{"compound": "amorphous oxide with a metal composition of In:Ga:Zn = 1:3:2", "system": "In atom (bonded to 5 O; 3.41 Å from the defect) at an O vacancy (charge 0; the missing O was bonded to 1 In and 2 Zn; nearest metals Zn at 1.8 Å, In at 1.8 Å, Zn at 1.8 Å, In at 3.4 Å and In at 3.4 Å)", "method": "r2SCAN", "remark": "such values missed their lab check, which had only other elements; a learned potential made the glass", "QCC C_Q for In-115 [MHz]": 264, "asymmetry parameter of the nuclear quadrupole interaction": 0.34}
{"compound": "the asymmetric 69° grain boundary (-7 -1 -4)/(-1 -2 3) in θ-CuAl2", "method": "r2SCAN", "remark": "a lower structure may exist", "interfacial excess volume per unit area [Å]": 0.01}
{"compound": "amorphous oxide with a metal composition of In:Ga:Zn = 3:1:1", "system": "Zn atom (bonded to 4 O; 2.34 Å from the defect) at interstitial H (charge -1; as a hydroxyl; nearest metals In at 2.3 Å, Zn at 2.3 Å, Zn at 2.6 Å, In at 2.7 Å and In at 2.8 Å)", "method": "r2SCAN", "remark": "not checked against measurements; a learned potential made the glass; it may ionize in a larger cell; metals trap two of the electrons, and in HSE06 such forms are almost never as stable as charge +1; without the cell's charged background, about 0.2 eV higher per unit of positive charge; with the core hole its sign may differ", "Zn 1s binding energy shift in the initial-state approximation, relative to the Zn mean in the pristine film [eV]": 0.34, "Zn 1s binding energy shift in the initial-state approximation, relative to the same atom without the defect [eV]": 0.23}
{"compound": "one H guest atom on free-standing monolayer 1H-MoS2 with a top-and-bottom pair of V_S (closest possible)", "system": "at the transition state for permeation", "method": "HSE06-D3(BJ) on r2SCAN+rVV10 geometries", "total spin moment Ms [Bohr magnetons]": 1, "size of the largest atomic magnetic moment antiparallel to the main moment, integrated over its PAW sphere [Bohr magnetons]": 0.12, "largest absolute atomic moment inside the PAW augmentation sphere [Bohr magnetons]": 0.67, "theoretical occupied–unoccupied gap at the Brillouin-zone centre (79-atom periodic sheet) [eV]": 1.15}
{"compound": "C", "space_group": "Fd-3m", "system": "interstitial O at the 90° Shockley partial, Burgers vector 1/6⟨112⟩, line along ⟨110⟩, glide plane (111), core structure: glide set, with the double-period reconstruction, one defect per 10.1 Å of line", "method": "dielectric-dependent r2SCAN hybrid on r2SCAN geometries", "remark": "the same calculation in r2SCAN missed its lab check in Si", "dislocation binding energy of the defect with charge 0, positive if attractive [eV]": 5.96}
{"compound": "zinc-blende GaAs", "space_group": "F-43m", "system": "Mg on Ga's site next to interstitial H, charge 0", "method": "r2SCAN", "q_Bader(As) for one atom 2.4 Å from the defect center [e]": -0.23, "q_Bader(As) for one atom 2.6 Å from the defect center [e]": -0.96, "average partial charge from Bader analysis of 2 arsenic atoms 2.9 Å away from the defect center [e]": -0.99, "average partial charge from Bader analysis of 2 gallium atoms 3.7 Å away from the defect center [e]": 0.66, "q_Bader(Ga) for one atom 3.8 Å from the defect center [e]": 0.66, "average partial charge from Bader analysis of 2 gallium atoms 3.9 Å away from the defect center [e]": 0.67}
{"compound": "Si–O bond cleavage in Si(OH)2F-OSiH3 (a cluster model of SiO2) by HF in aqueous solution", "system": "microsolvated by 4 extra waters, 1 mol/L etchant, associative route", "method": "LC-ωPBE-D3(BJ)/SMD//B3LYP-D4", "remark": "this method missed its lab check; in ωB97M-V/SMD it lies below a neighboring minimum, so is no barrier from that side", "G(TS3, Si-O breaking) − ΣG(isolated reactants) at 25 °C [kJ/mol]": 42.6}
{"compound": "gas-phase conversion of Al(C2H5)2(OH) to Al(C2H5)(OH)2 via protonolysis by H2O with release of C2H6", "method": "r2SCAN-D4//ωB97X-D3(BJ)", "remark": "the same calculation in ωB97M-V missed its lab check on activation energies", "activation enthalpy at 298 K relative to the separated reactants on the singlet surface [kJ/mol]": -31.2}
{"compound": "atomic Ir adsorbed on Al/Ir-terminated IrAl(110) precovered with 15.6 Al per nm²", "system": "supercell area of 1.02 nm²", "method": "r2SCAN+rVV10//rev-vdW-DF2", "remark": "the same calculation in rev-vdW-DF2 missed its lab check on clean surfaces", "E_f vs. bulk Ir [eV]": -0.01, "change in E_ads with respect to the pristine surface (positive = less strongly bound) [eV]": -1.83}
{"compound": "orthorhombic PZO", "space_group": "Pbam", "system": "Sc on the Zr site (Sc_{Zr}), at the chemical-potential limit giving the lowest formation energy, Δμ(Sc) = -8.01 eV, Δμ(Zr) = -9.04 eV (elemental references)", "method": "r2SCAN with HSE06 band edges", "remark": "not checked against measurements", "defect formation energy of the -1 charge state for EF at the valence band edge [eV]": 1.63, "formation energy for EF in the middle of the band gap [eV]": -0.30}
{"compound": "bare β-Ga2O3(010)", "system": "Cl atom (in Cl4Ta; bonded to Ta, and to Ga of the surface; Cl-Ta 2.71 Å, Cl-surface Ga 2.26 Å) of reacted TaCl5 (split into Cl4Ta (on Ga and O) and Cl (on Ga)), coverage 0.73 per nm²", "method": "r2SCAN on r2SCAN+rVV10 geometries", "remark": "the surface is metastable, as it has a lower form; other products may be lower", "Cl Bader charge (ground state) [e]": -0.59, "Bader charge on core-ionised Cl, counting the hole's positive charge [e]": 0.07, "screening electrons gained by the adsorbate with the core hole (Bader count, which overstates charge transfer)": 0.31}
{"compound": "ferroelectric orthorhombic hafnia", "system": "Al–Al complex (Al_{Hf}–Al_{Hf}), charge -1, spin 1/2, about C1 symmetry, nucleus: O with 1 Al at 2.03 Å, 2 Hf at 2.05 to 2.16 Å and 1 O at 2.23 Å, 2.23 Å from the atom with the most spin", "method": "DD-PBE0 on HSE06 geometries", "remark": "this charge is never the stable one; the electron may be partly the host's own", "isotropic part of the ¹⁷O hyperfine tensor [MHz]": -60.0, "electron–nuclear dipolar coupling constant T for ¹⁷O (A∥ = A_iso + 2T) [MHz]": -40.2, "¹⁷O quadrupolar coupling constant CQ [MHz]": -2.77, "atomic spin population (Voronoi partitioning) [electrons]": 0.241}
{"compound": "cubic Y2O3", "space_group": "Ia-3", "system": "Ge on Y's site next to interstitial H, charge +1, spin 1/2, on the Y site with 6 O at a mean 2.28 Å, about C1 symmetry, nucleus: H with 1 O at 0.98 Å and 2 Y at 2.58 to 2.73 Å, part of the defect, 2.11 Å from the atom with the most spin", "method": "DD-PBE0 on HSE06 geometries", "remark": "this charge is never the stable one", "isotropic ¹H HFCC a_iso [MHz]": -22.7, "¹H anisotropic hyperfine constant b (A∥ = a + 2b) [MHz]": 24.4, "atomic spin population (Voronoi partitioning) [electrons]": 0.161}
{"compound": "anion-doped polar o-Hf0.5Zr0.5O2 with 1.56% of the anion sites occupied by C and 1.56% of the O sites vacant as charge compensation", "system": "at zero stress, one Hf16Zr16CO62 SQS realization, spatially uniform switching, roles of polar and spacer layers exchanged", "method": "r2SCAN", "remark": "the same calculation in r2SCAN+rVV10 missed its lab check; real films switch at far lower fields", "homogeneous-switching coercive field from the path's steepest slope, forward [MV/cm]": 9.4, "Ec (intrinsic, max. path slope, backward) [MV/cm]": 8.2}
{"compound": "bare Ge0.875Sn0.125(001)-2×1 surface, epitaxially strained to germanium (−1.9%)", "system": "reaction SiH3CH3(g) → SiH2CH3* + H* (dissociative adsorption) at the two atoms of one dimer (bare Ge and bare Ge), 2.56 nm² supercell", "method": "r2SCAN+rVV10", "remark": "not checked against measurements; one random arrangement of the alloy", "energy of adsorption before reaction, with negative values for bound states [eV]": -0.51, "E(product) − E(separated reactants) [eV]": -1.44}
{"compound": "interstitial O at the (101) twin boundary in MnP-type NiSi", "system": "0.99 solute atoms per nm²", "method": "PBEsol", "remark": "not checked against measurements; a lower structure may exist", "lowest segregation energy relative to the same kind of site in bulk NiSi (negative if bound) [eV]": -1.75}